{"compound": "tetragonal BaTiO3", "space_group": "P4mm, no. 99", "system": "magnesium incorporated on the titanium sublattice (Mg(Ti))", "method": "DD-RSH-CAM", "remark": "the perfect host is probably unstable at 0 K", "minimum Mg–O interatomic distance in charge state +1 [angstrom]": 1.92, "Mg displacement from the ideal lattice site, charge state +1 [angstrom]": 0.54, "minimum Mg–O interatomic distance in charge state -1 [angstrom]": 2.09, "Mg displacement from the ideal lattice site, charge state -1 [angstrom]": 0.21, "minimum Mg–O interatomic distance in charge state -2 [angstrom]": 2.10, "Mg displacement from the ideal lattice site, charge state -2 [angstrom]": 0.06}
{"compound": "HfZrO4", "space_group": "P-1, no. 2", "system": "magnesium incorporated on the hafnium sublattice (Mg(Hf)), an ordered alloy", "method": "DD-RSH-CAM", "remark": "this charge state isn't settled", "minimum Mg–O interatomic distance in charge state +2 [angstrom]": 1.98, "Mg displacement from the ideal lattice site, charge state +2 [angstrom]": 0.38, "minimum Mg–O interatomic distance in charge state +1 [angstrom]": 2.01, "Mg displacement from the ideal lattice site, charge state +1 [angstrom]": 0.47, "minimum Mg–O interatomic distance in charge state 0 [angstrom]": 2.04, "Mg displacement from the ideal lattice site, charge state 0 [angstrom]": 0.26}
{"compound": "alpha-Ga2O3", "space_group": "R-3c, no. 167", "system": "magnesium incorporated on the gallium sublattice (Mg(Ga))", "method": "DFT (r2SCAN)", "minimum Mg–O interatomic distance in charge state +1 [angstrom]": 1.90, "Mg displacement from the ideal lattice site, charge state +1 [angstrom]": 0.22, "minimum Mg–O interatomic distance in charge state 0 [angstrom]": 1.93, "Mg displacement from the ideal lattice site, charge state 0 [angstrom]": 0.11, "minimum Mg–O interatomic distance in charge state -1 [angstrom]": 1.99, "Mg displacement from the ideal lattice site, charge state -1 [angstrom]": 0.01}
{"compound": "α-Al2O3", "space_group": "R-3c", "system": "interstitial Mg", "method": "hybrid DFT (HSE06)", "minimum Mg–O interatomic distance in charge state +2 [angstrom]": 1.95, "minimum Mg–O interatomic distance in charge state +1 [angstrom]": 2.01, "minimum Mg–O interatomic distance in charge state 0 [angstrom]": 1.97}
{"compound": "ferroelectric LiNbO3", "space_group": "R3c", "system": "interstitial Mg", "method": "DD-RSH-CAM", "remark": "the guest may have taken a host atom's site", "minimum Mg–O interatomic distance in charge state +2 [angstrom]": 2.04, "minimum Mg–O interatomic distance in charge state +1 [angstrom]": 2.05}
{"compound": "monoclinic ZrO2", "space_group": "P21/c, no. 14", "system": "magnesium incorporated on the zirconium sublattice (Mg(Zr))", "method": "DD-RSH-CAM", "remark": "this charge state isn't settled", "minimum Mg–O interatomic distance in charge state +2 [angstrom]": 1.99, "Mg displacement from the ideal lattice site, charge state +2 [angstrom]": 0.39, "minimum Mg–O interatomic distance in charge state +1 [angstrom]": 2.00, "Mg displacement from the ideal lattice site, charge state +1 [angstrom]": 0.48, "minimum Mg–O interatomic distance in charge state 0 [angstrom]": 2.06, "Mg displacement from the ideal lattice site, charge state 0 [angstrom]": 0.26}
{"compound": "C-type Sc2O3", "system": "magnesium incorporated on the scandium sublattice (Mg(Sc)), on the 24d site with 6 O neighbours at a mean 2.12 Å", "method": "DFT (r2SCAN)", "minimum Mg–O interatomic distance in charge state +1 [angstrom]": 2.04, "Mg displacement from the ideal lattice site, charge state +1 [angstrom]": 0.21, "minimum Mg–O interatomic distance in charge state 0 [angstrom]": 1.98, "Mg displacement from the ideal lattice site, charge state 0 [angstrom]": 0.14, "minimum Mg–O interatomic distance in charge state -1 [angstrom]": 2.05, "Mg displacement from the ideal lattice site, charge state -1 [angstrom]": 0.03}
{"compound": "ceria (CeO2)", "space_group": "Fm-3m, no. 225", "system": "magnesium at an interstitial site (Mg(i))", "method": "DFT (r2SCAN)", "remark": "this charge state isn't settled", "minimum Mg–O interatomic distance in charge state +1 [angstrom]": 2.25}
{"compound": "ZrSiO4", "space_group": "I41/amd, no. 141", "system": "magnesium incorporated on the zirconium sublattice (Mg(Zr))", "method": "hybrid DFT (HSE06)", "remark": "this charge state isn't settled", "minimum Mg–O interatomic distance in charge state -2 [angstrom]": 2.14, "Mg displacement from the ideal lattice site, charge state -2 [angstrom]": 0.00}
{"compound": "ferroelectric LiTaO3", "space_group": "R3c, no. 161", "system": "magnesium at an interstitial site (Mg(i))", "method": "hybrid DFT (HSE06)", "remark": "the guest may have taken a host atom's site", "minimum Mg–O interatomic distance in charge state +2 [angstrom]": 2.02, "minimum Mg–O interatomic distance in charge state +1 [angstrom]": 2.02}
{"compound": "B-Nb2O5", "system": "magnesium at an interstitial site (Mg(i))", "method": "DD-RSH-CAM", "minimum Mg–O interatomic distance in charge state +2 [angstrom]": 1.96, "minimum Mg–O interatomic distance in charge state +1 [angstrom]": 1.96}
{"compound": "rutile SnO2", "space_group": "P42/mnm", "system": "Mg on Sn's site", "method": "DD-RSH-CAM", "remark": "this charge state isn't settled", "minimum Mg–O interatomic distance in charge state +2 [angstrom]": 1.90, "Mg displacement from the ideal lattice site, charge state +2 [angstrom]": 0.35, "minimum Mg–O interatomic distance in charge state +1 [angstrom]": 1.93, "Mg displacement from the ideal lattice site, charge state +1 [angstrom]": 0.37, "minimum Mg–O interatomic distance in charge state -1 [angstrom]": 2.02, "Mg displacement from the ideal lattice site, charge state -1 [angstrom]": 0.13}
{"compound": "HfSiO4", "space_group": "I41/amd, no. 141", "system": "magnesium at an interstitial site (Mg(i))", "method": "DFT (r2SCAN)", "remark": "this charge state isn't settled", "minimum Mg–O interatomic distance in charge state -2 [angstrom]": 1.97}
{"compound": "tetragonal PbTiO3", "system": "magnesium incorporated on the lead sublattice (Mg(Pb))", "method": "hybrid DFT (HSE06)", "minimum Mg–O interatomic distance in charge state 0 [angstrom]": 2.01, "Mg displacement from the ideal lattice site, charge state 0 [angstrom]": 0.81}
{"compound": "B-Ta2O5", "space_group": "C2/c", "system": "interstitial Mg", "method": "DD-RSH-CAM", "minimum Mg–O interatomic distance in charge state +2 [angstrom]": 1.94, "minimum Mg–O interatomic distance in charge state +1 [angstrom]": 1.94}
{"compound": "cubic In2O3", "system": "magnesium at an interstitial site (Mg(i))", "method": "DD-RSH-CAM", "minimum Mg–O interatomic distance in charge state +2 [angstrom]": 2.10}
{"compound": "PbZrO3", "space_group": "Pbam", "system": "Mg on Pb's site, on the 4g site with 4 O neighbours at a mean 2.50 Å", "method": "DD-RSH-CAM", "minimum Mg–O interatomic distance in charge state +2 [angstrom]": 1.97, "Mg displacement from the ideal lattice site, charge state +2 [angstrom]": 0.51, "minimum Mg–O interatomic distance in charge state 0 [angstrom]": 1.96, "Mg displacement from the ideal lattice site, charge state 0 [angstrom]": 0.50, "minimum Mg–O interatomic distance in charge state -2 [angstrom]": 1.97, "Mg displacement from the ideal lattice site, charge state -2 [angstrom]": 0.52}